DFT results

r2SCAN+rVV10 run on Fm-3m Ir2P(111) on P-1 Fe3Al2Si3(001) (remark: this method failed a lab check: work of separation) finished: interfacial work of separation = 3.87 J/m2